{"formula": "Y2AgAuO4", "sg": "P-6m2", "xc": "DFT (r2SCAN)", "E(VB) − E(VB−1) [eV]": 0.40}
{"formula": "ordered LiHf0.5Ti0.5PtGa", "sg": "P-4m2", "xc": "DFT (r2SCAN)", "E(VB) − E(VB−1) [eV]": 0.02}